* rhombohedral Au4CaCuZn2 (space group R-3m, No. 166): DFT-r2SCAN formation energy per atom -0.35 eV/atom
* monoclinic Ca3Cu2Mg4 (space group C2/m, No. 12): DFT-r2SCAN formation energy per atom -0.01 eV/atom